DFT results

triclinic Hg3GeS4 (space group P1, triclinic)
functional: HSE06+D3(BJ)
electron band mass: 0.45 m_e

tetragonal ordered Ta0.5Nb0.5Ru2Pt (space group I4/mmm, tetragonal)
functional: optB86b-vdW
V/N: 14.8 Å3/atom

trigonal Sr2CaO3 (space group P-3m1, trigonal)
functional: rSCAN
formation energy per atom: -3.07 eV per atom

monoclinic Na2MgTiTe4 (space group P2/m, monoclinic)
functional: r2SCAN meta-GGA
formation energy per atom: -0.97 eV per atom